Computed values

* Cu3Pd2O5 (space group P42/m): r2SCAN ΔHf -0.71 eV/atom
* sodium bismuthide (space group Fm-3m, #225): r2SCAN ΔHf -0.49 eV/atom [experiment: Na3Bi (P63/mmc): formation enthalpy -190.5 kJ/mol]
* S4O7F8 (space group P1): r2SCAN+D4 magnetization M 0.00 μB per atom
* CeYNp₂O₆ (space group Pm, #6): r2SCAN volumetric mass density 8.83 g/cm³, E_compound − E_competing phases 46 meV per atom, cohesive energy 6.92 eV/atom
* aluminum thallium sulfate (space group R-3m, #166): r2SCAN+rVV10 ΔHf -1.85 eV/atom
* Tl₆SnI₁₀ (space group R3, #146): DD-r2SCANH with spin-orbit coupling calculated band-gap energy 2.13 eV
* RbSrAs (space group P4/nmm, #129): HSE06 calculated min. direct gap 1.62 eV
* LaB₂O₄Cl (space group P-1, #2): PBEsol volumetric mass density 4.06 g/cm³
* NiFe₄Ti₃O₁₂ (space group P1, #1): r2SCAN+U atomic volume 10.3 Å³ per atom
* LiLu (space group Pm-3m, #221): r2SCAN atomic volume 23.8 Å³ per atom
* Ba3Ca3GaBi2 (space group P-62m): r2SCAN+rVV10 atomic volume 37.2 Å³ per atom
* FeHfI3Cl3 (space group Pmn21): r2SCAN+rVV10 ΔHf -1.27 eV/atom
* tungstic oxide (space group Pna2₁, #33): HSE06 calculated band-gap energy 3.19 eV [experiment: WO3 (P21/c): band gap 2.7 eV (n-type)]
* MnGaSi (space group P4/nmm, #129): r2SCAN E_compound − E_competing phases 50 meV per atom, N(EF) 0.31 per eV per atom
* YbPdGa₂ (space group Cmcm, #63): r2SCAN volumetric mass density 9.49 g/cm³, E_compound − E_competing phases -8 meV per atom, cohesive energy 3.72 eV/atom, N(EF) 0.91 per eV per atom
* GaCrWO₆ (space group P4₂nm, #102): r2SCAN+U atomic volume 10.4 Å³ per atom